First-principles data

amorphous Ga-Zn oxide (Ga:Zn = 1:2), O atom (neighbours Zn at 1.95 Å (which has 3 O), Zn at 1.96 Å (4 O), Zn at 1.98 Å (5 O), Zn at 1.99 Å (4 O); 2.65 Å from the defect) at an O vacancy (charge 0; the missing O was bonded to 1 Ga and 3 Zn; nearest metals Zn at 1.4 Å, Ga at 1.7 Å, Zn at 1.9 Å, Zn at 2.4 Å and Zn at 3.4 Å) by LAK on r2SCAN geometries (remark: such values missed their lab check; a learned potential made the glass) → nuclear quadrupole coupling constant C_Q of ¹⁷O -2.36 MHz, asymmetry parameter of the nuclear quadrupole interaction 0.30